| Compound | System | Method | Remark | Result |
|---|---|---|---|---|
| a-Si:H supercell of composition H₁₂Si₁₀₈ (hydrogen atomic fraction 10%) | one Kr atom, at one cell's bottleneck, in a ring of 8 Si atoms, centred 1.65 Å from the nearest atom of the undisturbed glass, closest contact Kr to H 2.54 Å | rev-vdW-DF2 on r2SCAN+rVV10 geometries | not checked against measurements; a learned potential made the glass; bonds of the glass change; a lower path may be missing | energy barrier for permeation from the gas phase to the highest saddle point on the most favourable path through the glass 5.47 eV; migration barrier from the lowest-energy site to the highest saddle point on the most favorable path through the glass 5.28 eV |
| amorphous In-Ga-Zn oxide (In:Ga:Zn = 1:1:2) | O atom (bonded to 2 In and 2 Zn; 3.44 Å from the defect) at an O vacancy with one H 4.3 Å away (charge -1; as H on metal; the missing O was bonded to 2 In and 2 Zn; the metals nearest to the vacant site are In at 1.7 Å, Zn at 1.9 Å, Zn at 2.0 Å, Zn at 2.6 Å and Zn at 3.3 Å) | r2SCAN | not checked against measurements; a learned potential made the glass; it may ionize in a larger cell; metals trap two of the electrons, and in HSE06 such forms are almost never as stable as charge +1; includes a lasting rearrangement of the glass; without the cell's charged background, about 0.2 eV higher per unit of positive charge; with the core hole its sign may differ | O 1s binding energy shift in the initial-state approximation, relative to the O mean in the pristine film 0.21 eV; initial-state O 1s core-level binding energy shift relative to the same atom in the defect-free structure -0.18 eV |